Within DFT-PBE, the (001) facet of monoclinic Au<sub>4</sub>Ag [C2/m] (18.4-Å-thick slab) is found to have a density of states within about 0.2 eV of the Fermi level of 0.298 states/eV per atom.

rutile VO<sub>2</sub> was studied in DFT (LDA), where its density of states within about 0.2 eV of the Fermi level equals 0.785 states/eV per atom.

The (100) facet of tetragonal AgCu<sub>2</sub>AuSn<sub>2</sub> [I4mm] (8.2-Å-thick slab) was studied in DFT-PBEsol (remark: doubtful), where its density of states within about 0.2 eV of the Fermi level equals 0.417 states/eV per atom.

The (010) facet of orthorhombic IrPt [Pmmn] (11.6-Å-thick slab) was studied in DFT-PBEsol, where its density of states within about 0.2 eV of the Fermi level equals 1.429 states/eV per atom.

The (11-20) facet of rhombohedral PdGa<sub>2</sub>Al<sub>2</sub>Ge [R3m] (4.3-Å-thick slab) was studied in DFT-PBE, where its density of states within about 0.2 eV of the Fermi level equals 0.371 states/eV per atom.

Within r2SCAN+SOC, the (100) surface of α-ThSi2-type LaSi2 [I41/amd] (8.5 Å film) (remark: doubtful) is found to have a density of states within about 0.2 eV of the Fermi level of 0.648 states/eV per atom.

Within DFT (LDA), the (010) facet of orthorhombic Ca<sub>2</sub>PtZn [Amm2] (8.5-Å-thick slab) is found to have a density of states within about 0.2 eV of the Fermi level of 0.540 states/eV per atom.

Within DFT-PBE, the (110) facet of tetragonal Sc<sub>2</sub>CN [P4/mmm] (6.9-Å-thick slab) is found to have a density of states within about 0.2 eV of the Fermi level of 0.532 states/eV per atom.

Within DFT-PBEsol, the (001) facet of orthorhombic Zr<sub>2</sub>TiC<sub>3</sub> [Immm] (14.6-Å-thick slab) is found to have a density of states within about 0.2 eV of the Fermi level of 0.284 states/eV per atom.

Within DFT-PBE, hexagonal ScAu<sub>3</sub> [P6<sub>3</sub>/mmc] is found to have a density of states within about 0.2 eV of the Fermi level of 0.521 states/eV per atom.

The (11-20) facet of δ-WN [P-6m2] (4.3-Å-thick slab) was studied in DFT-PBE, where its density of states within about 0.2 eV of the Fermi level equals 0.659 states/eV per atom.

Within DFT-PBE, the (0001) surface of W2Mo5 [R-3m] (6.3 Å film) is found to have a density of states within about 0.2 eV of the Fermi level of 0.996 states/eV per atom.

tetragonal ZrTaC<sub>2</sub> [P4/mmm] was studied in DFT-PBE, where its density of states within about 0.2 eV of the Fermi level equals 0.288 states/eV per atom and its mean Fermi velocity equals 7.385 10⁵ m/s.

Within DFT-PBEsol, the (110) facet of B2 MgAg [Pm-3m] (7.0-Å-thick slab) is found to have a density of states within about 0.2 eV of the Fermi level of 0.461 states/eV per atom.

rhombohedral CoZnAsBr [R3m] was studied in RPBE, where its density of states within about 0.2 eV of the Fermi level equals 0.346 states/eV per atom and its mean Fermi velocity equals 3.583 10⁵ m/s.

Within PBE+D3(BJ), a sheet of trigonal TiS<sub>2</sub> [P-3m1] (layer number N = 1) (remark: doubtful) is found to have a density of states within about 0.2 eV of the Fermi level of 0.152 states/eV per atom.